Computed values

r²SCAN run on Si replacing Al at the coincidence interface of RuAl(110) with O-terminated α-quartz SiO2(0001), preferred site, area per solute 1.26 nm², surface cell ratio 10:6, relative rotation 0°, residual SiO2 strain 1.1% / -1% (remark: an idealized interface, with no sites tried inside the SiO2; the partner has distorted; may not be fully relaxed; the host has moments that may be an artifact; the interface was relaxed in a higher electronic state) finished: r_min(Si–Ru) measured from the solute = 2.40 Å, r_min(Si–Al) measured from the solute = 2.88 Å, Bader charge of the Si solute = 0.59 e, Voronoi volume of the Si solute = 14.1 Å³